Compound, Symmetry, Case, Functional, Remark, Result
gas-phase dissociative electron attachment e⁻ + YCp2(SH) → YCp2 + SH⁻, -, -, ωB97M-V//ωB97X-D3(BJ), not checked against measurements, thermochemical threshold energy at 0 K 2.07 eV
β-gallium(III) oxide, -, "Si_{Ga}-Be_{Ga}, charge +1, spin 1/2, on the Ga site with 4 O at a mean 1.84 Å and the Ga site with 4 O at a mean 1.84 Å, about Cs symmetry, nucleus: Ga with 4 O at 1.83 to 1.89 Å, 4.37 Å from the atom with the most spin", HSE, -, quadrupole coupling eQVzz/h of ⁶⁹Ga 20.1 MHz; field-gradient asymmetry η 0.51; net spin on the atom (in its Voronoi cell) 0.000 electrons
amorphous oxide with a metal composition of In:Ga:Zn = 2:3:1, -, "In atom (bonded to 5 O and 1 H; to 6 O without the defect; 2.13 Å from the defect) at an O vacancy holding one H (charge -1; as H on metal; the missing O was bonded to 2 In, 1 Ga and 1 Zn; nearest metals In at 2.1 Å, Zn at 2.1 Å, Ga at 2.3 Å, In at 2.9 Å and Ga at 3.4 Å)", HSE06 on r2SCAN geometries, "such values missed their lab check, which had only other elements; a learned potential made the glass; it may ionize in a larger cell; metals trap two of the electrons, and in HSE06 such forms are almost never as stable as charge +1", quadrupole coupling C_Q of ¹¹⁵In 350 MHz
diamond cubic Si, Fd-3m, "Bi on Si's site next to Te on Si's site, net spin 0 μB at charge +3 and 1 μB at charge +2", HISS + one-dimensional multiphonon theory with HSE06 coupling, "one charge is never the lowest (negative U); the pair isn't bound at some charges; such values missed their lab check badly, and real capture can be far faster", direct multiphonon capture cross-section at 300 K (hole capture at charge +2) 8.9e-18 cm²
gas-phase reaction MgCp(OtBu) → MgCp + OtBu, -, -, a collision-limit estimate on ωB97M(2)//PBE0-D3(BJ), not checked against measurements, log10 of an upper bound on the high-pressure rate constant in s⁻¹ (200 °C) -25.6; log10 of an upper bound on the high-pressure rate constant in s⁻¹ (300 °C) -17.9; log10 of an upper bound on the high-pressure rate constant in s⁻¹ (400 °C) -12.5
adsorbate-free rutile-type SnO2(110), -, "ordered monolayer of the phosphonic acid C11H25O3P (R-PO(OH)2 → RPO3H* + H*, R = undecyl, H* on a surface anion), 3.11 molecules/nm², 2 per cell", r2SCAN+rVV10 on rev-vdW-DF2 geometries, "this kind of calculation missed its lab check; sensitive to the slab's thickness; such changes were mostly too negative; a proton has passed between the heads, so the equation gives their average form", "change in work function on coating (the step in the vacuum level, with no band bending) -1.38 eV"
Hf on In's site near the interface of amorphous HfO2 on amorphous In2O3, -, "4.1 Å into the amorphous In2O3 from interface 1, at a site bonded to 6 O", r²SCAN, one site in one model; shallow levels aren't counted, stable charge across the gap of amorphous In2O3 1 e
zinc-blende gallium antimonide, F-43m, "H_{i}-Ga_{Sb}, charge -1, Cs but nearly C3v symmetry, local vibrational mode: the 5th highest of 5", r²SCAN, -, harmonic wavenumber 270 cm-1
ordered In0.25Al0.75As, P-43m, "Sn_{Al} center, ordered alloy, chemical potentials referenced to the elemental phases", HSE, a lower state may be missing; not checked against measurements, formation energy with Fermi level in mid gap 1.34 eV; most stable charge with Fermi level in mid gap 1 e; formation energy with Fermi level at valence band top (charge +1) 0.26 eV; formation energy with Fermi level at valence band top (charge 0) 2.20 eV; formation energy with Fermi level at valence band top (charge -1) 4.26 eV
cubic scandia, -, "H_{i}-Va_{O}, charge 0, C1 symmetry, local vibrational mode: the 2nd highest of 2", r²SCAN, the H fills the vacancy, share of the mode's kinetic energy (on the defect's H) 0.96; angle of the motion from a ⟨111⟩ direction (for the defect's H) 8 degrees
bare Rh(111), -, "Cl atom (in Cl3W; bonded to W, and to 2 Rh of the surface) of the adsorbed product of the step WCl4* → WCl3* + Cl* (earlier: WCl5 dissociates at its bond to Cl), coverage 1.01 per nm²", RPBE ΔSCF on r2SCAN+rVV10 geometries, "its lab check passed, but had no case like this; the product may have lower forms", "core-level Cl 2p3/2 binding energy (from the Fermi level, calibrated to one measured line) 198.91 eV"
Zr in place of one Ni atom in the top plane of the ferromagnetic Ni(111) surface, -, -, r2SCAN+rVV10 on rescaled rev-vdW-DF2 geometries, the same calculation in rev-vdW-DF2 missed its lab check on pure metals, "substitution energy (Zr taken from solid Zr, Ni returned to ferromagnetic solid Ni) -1.24 eV; segregation energy (from the like site 4.0 Å deep, negative if this site is favored) -0.85 eV"
reaction Ti(N(CH3)2)3Cp(g) + 6 H2(g) → Ti(s) + 3 HCN(g) + 8 CH4(g), -, -, ωB97M(2) with measured sublimation enthalpies, the same calculation in ωB97M-V missed its lab check, reaction enthalpy at 298 K -0.83 eV
c-boron nitride, -, "N_{B} center, -1 charge state, S = 1/2, symmetry close to Cs", PBEsol on HSE06 geometries, -, net spin on all the B atoms 0.06 electrons; net spin on all the N atoms 0.94 electrons
"elementary step Si2H6* → SiH3SiH2* + H* on CoSi(100) (Co/Si termination, Cl precoverage 8.5 nm⁻²)", -, periodic surface cell of 1.17 square nanometres, harmonic transition-state theory on optB88-vdW//rev-vdW-DF2, "the same calculation in rev-vdW-DF2 missed its lab check on clean surfaces' barriers; the surface itself rearranges; the layer rearranges into a higher form than its reference, and a lower one may exist", "log10 of the backward rate constant in s⁻¹ (300 °C, per site at unit coverages) 12.2"
OH-terminated α-cristobalite SiO2(101) with 4.9 single Si-OH groups per nm², -, "band of the symmetric N-C stretch of CH2 bonded to C and N (mixed with the rock of CH3 bonded to C; C-C stretch of CH3 bonded to C; one mode per cell) at the reacting site after the step O-H* + Hf(NEt2)4 → O-Hf(NEt2)3* + HNEt2, slab model with a cell area of 1.6 nm²", GGA-PBEsol, "not checked against measurements; the product may have lower forms; rough, from few k-points", "infrared intensity (per cell, summed over both in-plane directions) 52 km/mol"